Calculated properties

ThCu2 in P6/mmm; r²SCAN; DOS within ~0.4 eV of EF: 0.680 states/eV per atom
ZrNiSi2 in Pmn21; PW91; DOS within ~0.2 eV of EF: 0.294 states/eV per atom
Pb5S4Se in Immm; GGA-PBEsol; unit-cell edge length a: 4.197 Å; cell parameter along the b axis: 5.944 Å; lattice parameter c: 20.99 Å; mass per unit volume: 7.884 g/cm3; ⟨dNN⟩: 2.949 Å; closest atom–atom distance: 2.936 Å
ZnCdO2 in P4/mmm, (110) surface, 4.5 Å film; PET-OMAD-S (machine-learned potential); γ_surf: 0.52 J/m²
(100)-oriented Sn2HgAu9 surface in C2, 13.1 Å thick layer; PBE+D3(BJ); electron work function: 4.66 eV
(10-10)-oriented wurtzite zinc monosulfide surface in P63mc, 13.1 Å thick layer; r²SCAN; γ_surf: 0.50 J/m²
MoZr2HfB8 in Pmmm; GGA-PBEsol; DOS within ~0.4 eV of EF: 0.241 states/eV per atom
AgCo3 in Pmmn; GGA-PBEsol; atomic volume: 12.1 Å³ per atom